Computed values

| crystal | space group | system | experiment | theory | remark | result |
|---|---|---|---|---|---|---|
| SrPtO₃ | P6₃22, no. 182 | - | - | rMS-RPBEl | doubtful | average electron effective mass 1.69 mₑ |
| KLaS₂ | P6₃/mmc, no. 194 | - | - | BEEF-vdW | - | lowest optical phonon frequency at Γ (imaginary shown as negative) -49.26 cm⁻¹ |
| HgScAu₂Si₂ | P-6m2, no. 187 | under biaxial strain of +1.5% in the (0001) plane | - | PET-OMAD-S (machine-learned potential) | without LO-TO splitting | top zone-centre optical mode 303 cm⁻¹ |
| CaAu₂Si | R-3m, no. 166 | - | - | DFT (PBEsol) | - | density of states N(E) averaged over approximately EF ± 0.2 eV 0.396 states/eV per atom; Fermi-surface average of vF 8.035 10⁵ m/s; Hill-averaged shear modulus GH 29.10 GPa; VRH Young's modulus 77.13 GPa; elastic tensor component C11 145.0 GPa; elastic tensor component C12 60.23 GPa |
| Nb₄AsP₃ | C2, no. 5 | - | - | PET-OMAD-S (machine-learned potential) | - | B0 173 GPa |
| MgTiRuIr | F-43m, no. 216 | (111)-plane biaxial strain: +2%, cell clamped out of plane | - | LDA+SOC | - | calculated band gap Eg 0.00 eV |
| ZrIn₂Ga | I4/mmm, no. 139 | external pressure of 0.5 GPa | - | DFT (r2SCAN) | without LO-TO splitting | top zone-centre optical mode 192 cm⁻¹ |
| TiMn₂Ga | Fm-3m, no. 225 | under biaxial strain of -1.2% in the (001) plane | - | DFT (r2SCAN) | doubtful; without LO-TO splitting | top zone-centre optical mode 250 cm⁻¹ |
| BaSrInRh3O8 | R3m | - | - | DFT-LDA | - | calculated band gap Eg 1.14 eV |
| MoRh₂ | Cmcm, no. 63 | - | MoRh2 (ε, hexagonal, P63/mmc): band gap 0 eV (a metal, no gap) | SCAN | - | calculated band gap Eg 0.00 eV |
| HgCd3Se2Te2 | Cmm2 | - | - | PBEsol+D3 | - | volume per atom 29.3 Å3/atom |
| Rb₂Cs₂HgP₂ | R-3m, no. 166 | - | - | HLE17 | - | calculated direct band gap 1.768 eV |
| Sn₂AsI | R-3m, no. 166 | - | - | DFT (PBEsol) | - | density of states N(E) averaged over approximately EF ± 0.2 eV 0.130 states/eV per atom; Hill-averaged shear modulus GH 20.23 GPa; VRH Young's modulus 52.05 GPa; elastic tensor component C11 68.13 GPa; elastic tensor component C12 24.73 GPa; elastic tensor component C13 30.52 GPa |
| Cd₄STe₃ | Pmn2₁, no. 31 | - | - | SevenNet-l3i5 (machine-learned potential) | - | volume per atom 33.7 Å3/atom |
| ZnIn₂Cl₄ | C2/m, no. 12 | - | - | rVV10 | - | B0 19 GPa |
| LaCdO₂Br | I4mm, no. 107 | - | - | DFT (r2SCAN) | - | max. Γ phonon freq. (computed cell) 556.7 cm⁻¹ |
| CrB₄ | Immm, no. 71 | uniaxial strain ε = +1.6% along [100] | - | hybrid DFT (HSE06) | - | lowest optical phonon frequency at Γ (imaginary shown as negative) 367.4 cm⁻¹ |
| KScO₂ | P6₃/mmc, no. 194 | constrained to the RbScO₂ lattice | - | WC | - | calculated band gap Eg 3.67 eV |
| AlIn₂GaO₄F₄ | Cm, no. 8 | - | - | hybrid DFT (HSE06) | doubtful: the cell and its end members may not have kept one structure | energy relative to the composition-weighted average of AlGa₃O₄F₄ and AlIn₃O₄F₄ in their P3m1 forms 24.21 meV/atom |
| La₂CuBiS₅ | Ima2, no. 46 | - | - | hybrid DFT (HSE06) | - | crystal density 6.017 g/cm³; mean nearest-neighbour (NN) spacing 2.511 Å; cell length a 13.33 Å; b-axis lattice constant 7.625 Å; c-axis length 7.719 Å; mean distance between the bismuth site and the 4 closest atoms 2.669 Å |
| GeSi₂ | P-3m1, no. 164 | external pressure of 1.5 GPa | - | DFT (r2SCAN) | - | volume per atom 20.5 Å3/atom |
| VCu₃ | Pm-3m, no. 221 | - | - | DFT (r2SCAN) | - | lowest optical phonon frequency at Γ (imaginary shown as negative) 164.4 cm⁻¹ |
| Sc₂GeSe | P6₃/mmc, no. 194 | constrained to the Sc₂GeTe lattice | - | MACE-MPA-0 (machine-learned potential) | without LO-TO splitting | top zone-centre optical mode 222 cm⁻¹ |
| YNiHgGe₂ | I-4m2, no. 119 | under biaxial strain of +0.75% in the (001) plane | - | DFT (PBEsol) | - | volume per atom 18.3 Å3/atom |
| HfZrO₄ | P-4m2, no. 115 | external pressure of 10 GPa | - | DFT-LDA | - | volume per atom 10.3 Å3/atom |
| Ga₃AlN₃As | Pm, no. 6 | under biaxial strain of +2.4% in the (001) plane | - | mBEEF | - | density of states N(E) averaged over approximately EF ± 0.2 eV 0.031 states/eV per atom |
| W3Si4 | I4/mmm | - | - | DFT (PBEsol) | - | E_form -0.39 eV/atom |
| BaPdS₂O₆ | C2/c, no. 15 | - | - | AM05 | - | hole eff. mass (directional harmonic avg.) 2.043 mₑ |
| Sr5MgO6 | C2/m | - | - | DFT (r2SCAN) | doubtful | average electron effective mass 0.55 mₑ |
| Eu₂FeH₆ | Fm-3m, no. 225 | under biaxial strain of +0.5% in the (001) plane | - | DFT (r2SCAN) | - | lowest optical phonon frequency at Γ (imaginary shown as negative) 103.7 cm⁻¹ |
| half-Heusler ScPdBi | F-43m, no. 216 | - | - | PET-OMat-S (machine-learned potential) | - | lattice thermal conductivity (κxx + κyy + κzz)/3 at room temperature 8.224 W m-1 K-1; average κL at room temperature (isotopically pure) 8.293 W m-1 K-1 |
| HRhS2 | Pmn21 | -2% biaxial strain in the (010) plane | - | HSE06+D3 | without LO-TO splitting | top zone-centre optical mode 2672 cm⁻¹ |